Computed values

orthorhombic Rh2TeO6 [Pnnm]
functional: r²SCAN+U
net magnetic moment μ: 0.00 Bohr magnetons per atom

rhombohedral GeAs2Se4 [R-3m]
functional: HSE06+D3
net magnetic moment μ: 0.00 Bohr magnetons per atom

trigonal Ta3MnSe8 [P-3m1]
functional: r²SCAN+rVV10
remark: the magnetic order is undecided
net magnetic moment μ: 0.00 Bohr magnetons per atom

tetragonal Rh8Nb [I4/mmm]
functional: r²SCAN+rVV10
net magnetic moment μ: 0.00 Bohr magnetons per atom

monoclinic Sr2CN2Cl2 [C2/m]
functional: DFT-r2SCAN
net magnetic moment μ: 0.00 Bohr magnetons per atom

orthorhombic IrCa3N3 [Cmcm]
functional: DFT-r2SCAN
net magnetic moment μ: 0.00 Bohr magnetons per atom

orthorhombic Bi7La3 [Cmmm]
functional: r²SCAN+rVV10
net magnetic moment μ: 0.00 Bohr magnetons per atom

tetragonal ordered Hg0.5Zn0.5Se [P-4m2]
functional: r²SCAN+rVV10
net magnetic moment μ: 0.00 Bohr magnetons per atom